delafossite RhCuO2, temperature: 300; DFT (PBEsol); phonon thermal conductivity κph in the best heat-conducting direction at room temperature (Boltzmann transport, PBEsol functional): 64.41 W/m·K; PBEsol-BTE mean phonon thermal conductivity at room temperature neglecting phonon-isotope scattering: 64.72 W/m·K; four-phonon scattering fraction for heat-carrying phonons at room temperature (BTE, PBEsol): 21.8 %; phonon mean free path at 50% cumulative lattice thermal conductivity at room temperature (BTE, PBEsol): 76.2 nm; phonon thermal conductivity in the a direction at room temperature from the BTE with PBEsol force constants: 64.41 W/m·K; lattice thermal conductivity along the b axis at room temperature from the Boltzmann transport equation with PBEsol: 64.41 W/m·K
silver zinc tin sulfide (Ag2ZnSnS4) [I-4], temperature: 300; DFT (PBEsol); phonon thermal conductivity κph in the best heat-conducting direction at room temperature (Boltzmann transport, PBEsol functional): 1.26 W/m·K; PBEsol-BTE mean phonon thermal conductivity at room temperature neglecting phonon-isotope scattering: 1.23 W/m·K; four-phonon scattering fraction for heat-carrying phonons at room temperature (BTE, PBEsol): 35.9 %; phonon mean free path at 50% cumulative lattice thermal conductivity at room temperature (BTE, PBEsol): 25.1 nm; phonon thermal conductivity in the a direction at room temperature from the BTE with PBEsol force constants: 1.26 W/m·K; lattice thermal conductivity along the b axis at room temperature from the Boltzmann transport equation with PBEsol: 1.26 W/m·K
spinel Co2MgO4, temperature: 300; DFT (PBEsol); phonon thermal conductivity κph in the best heat-conducting direction at room temperature (Boltzmann transport, PBEsol functional): 50.95 W/m·K; PBEsol-BTE mean phonon thermal conductivity at room temperature neglecting phonon-isotope scattering: 51.44 W/m·K; four-phonon scattering fraction for heat-carrying phonons at room temperature (BTE, PBEsol): 2.7 %; phonon mean free path at 50% cumulative lattice thermal conductivity at room temperature (BTE, PBEsol): 179.7 nm; phonon thermal conductivity in the a direction at room temperature from the BTE with PBEsol force constants: 50.95 W/m·K; lattice thermal conductivity along the b axis at room temperature from the Boltzmann transport equation with PBEsol: 50.95 W/m·K
MgAg2SiTe4 [I-42m], temperature: 300; DFT (PBEsol); phonon thermal conductivity κph in the best heat-conducting direction at room temperature (Boltzmann transport, PBEsol functional): 1.21 W/m·K; PBEsol-BTE mean phonon thermal conductivity at room temperature neglecting phonon-isotope scattering: 1.11 W/m·K; four-phonon scattering fraction for heat-carrying phonons at room temperature (BTE, PBEsol): 25.8 %; phonon mean free path at 50% cumulative lattice thermal conductivity at room temperature (BTE, PBEsol): 18.4 nm; phonon thermal conductivity in the a direction at room temperature from the BTE with PBEsol force constants: 1.21 W/m·K; lattice thermal conductivity along the b axis at room temperature from the Boltzmann transport equation with PBEsol: 1.21 W/m·K
monoclinic Ga2O3, temperature: 300; DFT (PBEsol); phonon thermal conductivity κph in the best heat-conducting direction at room temperature (Boltzmann transport, PBEsol functional): 21.22 W/m·K; PBEsol-BTE mean phonon thermal conductivity at room temperature neglecting phonon-isotope scattering: 16.54 W/m·K; four-phonon scattering fraction for heat-carrying phonons at room temperature (BTE, PBEsol): 5.0 %; phonon mean free path at 50% cumulative lattice thermal conductivity at room temperature (BTE, PBEsol): 66.9 nm; phonon thermal conductivity in the a direction at room temperature from the BTE with PBEsol force constants: 12.08 W/m·K; lattice thermal conductivity along the b axis at room temperature from the Boltzmann transport equation with PBEsol: 21.22 W/m·K; vs experiment: thermal conductivity = 21 W/(m K) (β)
potassium aluminum oxide (K5AlO4) [Pbca], temperature: 300; DFT (PBEsol); phonon thermal conductivity κph in the best heat-conducting direction at room temperature (Boltzmann transport, PBEsol functional): 0.87 W/m·K; PBEsol-BTE mean phonon thermal conductivity at room temperature neglecting phonon-isotope scattering: 0.82 W/m·K; four-phonon scattering fraction for heat-carrying phonons at room temperature (BTE, PBEsol): 14.1 %; phonon mean free path at 50% cumulative lattice thermal conductivity at room temperature (BTE, PBEsol): 11.9 nm; phonon thermal conductivity in the a direction at room temperature from the BTE with PBEsol force constants: 0.80 W/m·K; lattice thermal conductivity along the b axis at room temperature from the Boltzmann transport equation with PBEsol: 0.87 W/m·K
zinc gold indium telluride (Zn2AuInTe4) [I-42m], temperature: 300; DFT (PBEsol); phonon thermal conductivity κph in the best heat-conducting direction at room temperature (Boltzmann transport, PBEsol functional): 1.91 W/m·K; PBEsol-BTE mean phonon thermal conductivity at room temperature neglecting phonon-isotope scattering: 1.81 W/m·K; four-phonon scattering fraction for heat-carrying phonons at room temperature (BTE, PBEsol): 23.1 %; phonon mean free path at 50% cumulative lattice thermal conductivity at room temperature (BTE, PBEsol): 50.1 nm; phonon thermal conductivity in the a direction at room temperature from the BTE with PBEsol force constants: 1.91 W/m·K; lattice thermal conductivity along the b axis at room temperature from the Boltzmann transport equation with PBEsol: 1.91 W/m·K